HSE06 on r2SCAN geometries gives an In atom (bonded to 5 O; 3.89 Å from the defect) at an O vacancy holding two H (charge 0; as two H on metals; the missing O was bonded to 2 In and 1 Ga; nearest metals Ga at 1.7 Å, In at 2.0 Å, In at 2.4 Å, Ga at 3.3 Å and Zn at 3.8 Å) in InGaZnO4 in a low-density amorphous state at 4.75 g/cm³ (remark: such values missed their lab check, which had only other elements; a learned potential made the glass) a quadrupole coupling C_Q of ¹¹⁵In of 237 MHz.